Computed values

- Y6ZrO12 (R-3, no. 148): DFT-r2SCAN ΔE_f -3.6 eV atom⁻¹